Computed values

Q: What does BEEF-vdW give for WCu8 (I4/mmm)?
A: The density of states N(E) averaged over approximately EF ± 0.2 eV is 0.486 states/eV per atom.

Task: estimate the r2SCAN result for Ge5Si4C (Imm2) (-3% biaxial strain in the (001) plane).
Answer: density of states N(E) averaged over approximately EF ± 0.2 eV 0.053 states/eV per atom, E_strain 21.06 meV atom⁻¹ and average in-plane stress (tensile positive) -6.002 GPa

Q: What does rVV10 give for 3R-tantalum carbosulfide (+3% (0001) biaxial strain, out-of-plane dimension fixed)?
A: The density of states N(E) averaged over approximately EF ± 0.2 eV is 0.302 states/eV per atom, the E_strain is 28.74 meV atom⁻¹ and the average in-plane stress (tensile positive) is 8.884 GPa.

Q: What does LDA give for CrMoFe2As4 (Pm)?
A: The density of states N(E) averaged over approximately EF ± 0.2 eV is 0.758 states/eV per atom, the degree of spin polarisation around EF is -39.55 % and the largest atomic spin magnetic moment is 2.205 Bohr magnetons.

Task: estimate the rVV10 result for ZrSnSe2Te2 (P2/m).
Answer: density of states N(E) averaged over approximately EF ± 0.2 eV 0.449 states/eV per atom, Hill-averaged shear modulus GH 10.71 GPa, aggregate Young's modulus Y (VRH) 28.92 GPa and Poisson's ratio (Hill) 0.351

Task: estimate the HSE12s result for Ru2Co3Pd2 (C2/m).
Answer: density of states N(E) averaged over approximately EF ± 0.2 eV 0.356 states/eV per atom, degree of spin polarisation around EF -36.34 % and largest atomic spin magnetic moment 2.615 Bohr magnetons

Task: estimate the HSE06 result for Ni2CoAl5 (Imm2).
Answer: density of states N(E) averaged over approximately EF ± 0.2 eV 0.222 states/eV per atom

Q: What does HSE12 give for diiron silicide (Fe2Si) (P-3m1) (-1.6% uniaxial strain parallel to [0001])?
A: The density of states N(E) averaged over approximately EF ± 0.2 eV is 0.311 states/eV per atom, the degree of spin polarisation around EF is -30.95 % and the largest atomic spin magnetic moment is 3.053 Bohr magnetons.

Q: What does HSE06 give for Ge3Si2C (P3m1) (under +1.5% shear between [11-20] and [0001])?
A: The density of states N(E) averaged over approximately EF ± 0.2 eV is 0.061 states/eV per atom.

Task: estimate the HSE06 result for IrCo2PtAl4 (R-3m).
Answer: density of states N(E) averaged over approximately EF ± 0.2 eV 0.219 states/eV per atom, degree of spin polarisation around EF 3.30 % and largest atomic spin magnetic moment 1.554 Bohr magnetons

Task: estimate the r2SCAN result for Ni4BSi (P4/mmm).
Answer: density of states N(E) averaged over approximately EF ± 0.2 eV 0.304 states/eV per atom

Q: What does HSE06 give for LaCuGe (P-6m2) (+0.75% biaxial strain in the (0001) plane)?
A: The density of states N(E) averaged over approximately EF ± 0.2 eV is 0.408 states/eV per atom, the ⟨vF⟩ is 2.818 10⁵ m/s, the E_strain is 1.360 meV atom⁻¹ and the average in-plane stress (tensile positive) is 1.403 GPa.